Calculated properties

Within GGA-PBEsol, the (010) surface of CrSb2 [Pnnm] (13.5 Å film) is found to have a net moment of 0.9 μB per atom.
The (001) facet of Ni-Fe compound NiFe [C2/m, No. 12] (4.3 Å thick film) was studied in vdW-DF-C09, where its net moment equals 1.8 μB per atom.
Within vdW-DF-cx, a (110) thin film of Fe-Pt compound FePt (thickness of about 8 Å, with substitution of the outermost Fe by Mn) is found to have a net moment of 1.9 μB per atom.
Within r²SCAN, the (010) surface of NbMnP [Pnma] (3.6 Å film) is found to have a net moment of 0.7 μB per atom.